Computed values

| Compound | Symmetry | Method | N(E) within ~0.2 eV of E_F [states/eV per atom] |
|---|---|---|---|
| Au2HgInSn | P-6m2 | PW91 | 0.382 |